Computed values

HSE06 predicts that monoclinic Ga<sub>4</sub>Al<sub>2</sub>O<sub>9</sub> (space group C2/m, No. 12) (temperature: 300) has a lattice thermal conductivity along the most conductive direction at 300 K from the Boltzmann transport equation with HSE06 of 16.64 W/(m·K), a κ<sub>L</sub>,avg (300 K, isotopically pure, BTE, HSE06) of 15.16 W/(m·K), a proportion of heat-carrying phonon scattering due to 4-phonon interactions at 300 K (Peierls-Boltzmann equation, HSE06 hybrid functional) of 3.5 %, a κ-weighted median phonon MFP (HSE06, BTE, 300 K) of 101.4 nm, an a-axis lattice thermal conductivity at 300 K (BTE, HSE06) of 13.19 W/(m·K) and a κ<sub>lat</sub> along the b axis at 300 K from the phonon Boltzmann equation in HSE06 of 16.64 W/(m·K). r2SCAN gives rhombohedral LuBiO<sub>2</sub> (space group R-3m, No. 166) a density of 9.86 g/cm3, an E<sub>compound</sub> − E<sub>competing</sub> phases of 114 meV per atom, a cohesive energy per atom of 5.64 eV/atom and a DOS at the Fermi level of 0.11 per eV per atom. HSE06, of the electrons alone, at long wavelengths predicts that tetragonal ThOTe (thorium oxide telluride) (space group P4/nmm, No. 129) has a birefringence magnitude of 0.436 and an index of refraction of 2.734. r²SCAN+rVV10 predicts that CaFe2O4-type BaLa<sub>2</sub>O<sub>4</sub> has an incompressibility of 84 GPa.